First-principles data

compound, space group, method, DOS near E_F (about ±0.4 eV) [states/eV per atom]
monoclinic MgPt5Pd2, C2/m, DFT-r2SCAN, 0.919